Q: What does RPBE on r²SCAN+rVV10 geometries give for single Na atom on free-standing ML 1H-WS₂ with a pair of nearest-neighbour vacant S columns (remark: the same calculation in r2SCAN+rVV10 missed its lab check)?
A: The binding energy (at its deepest site, against the free atom, positive if bound) is 2.00 eV, the energy relative to the free atom (at the transition state for passing through) is 3.12 eV, the energy relative to an adatom on the pristine sheet (at its deepest site) is -1.59 eV and the energy relative to an adatom on the pristine sheet (at the transition state for passing through) is 3.53 eV.